| Formula | Space group | Method | Cell volume per atom [Å3/atom] |
|---|---|---|---|
| NiBaKF₇ | P2₁ | r²SCAN+U | 17 |